## zinc-blende ZnS, interstitial Mo diffusion, neutral charge state
RPA+ on r²SCAN's orbitals results
remark: At the highest saddle the closed shell isn't the lowest electronic state; If the spin changes on the way, to 4 unpaired electrons, the barrier in r2SCAN could be as low as 0.73 eV; If the spin changes on the way, to 4 unpaired electrons, the barrier in HSE06 could be as low as 0.77 eV; If the spin changes on the way, to 2 unpaired electrons, the barrier in r2SCAN in the smaller cell could be as low as 1.20 eV; r2SCAN's gap at that k-point is only 0.35 eV in one structure, and the RPA is unsure at small gaps; this method missed its lab check
migration energy barrier for 3D percolation: 1.93 eV

## Ba5ScTi4O15 in Cm, no. 8
r²SCAN results
dNN(Ti–O): 1.82 Å
dNN(Sc–O): 2.06 Å
dNN(Ba–O): 2.79 Å

## Ir3Si5 in P21/c, no. 14, Ga at the Si position, Wyckoff position 4e (0.45, 0.22, 0.31), at the chemical potential limit most favorable to the defect
r²SCAN with HSE06 band edges results
formation energy (EF = Eg/2): -0.16 eV

## V2PdC(10-11) surface in R-3m, no. 166, half a layer of Pd termination above V
r²SCAN results
E_vac − EF: 4.01 eV

## CdTe in F-43m, B migration by the interstitial mechanism, zinc-blende, charge +3
r²SCAN results
migration energy (Em) for three-dimensional transport: 1.03 eV

## SrGe2B2O8(101) surface in Pnma, no. 62, 2 O termination above Sr
r²SCAN results
out-of-plane displacement of outer oxygen atoms (positive away from the slab centre): 0.01 Å

## NbCoB2(100) surface in Pnma, no. 62, half a layer of Co termination above Nb, B, B, B, B, Nb, 2 Co and Nb
r²SCAN results
E_vac − EF: 4.36 eV

## MoO3(10-1) surface in Pc, no. 7, half a layer of O termination above O, from the bulk band edges
r²SCAN results
ionisation energy: 8.56 eV
experimental value: MoO3 (Pnma): ionisation energy 9.5 eV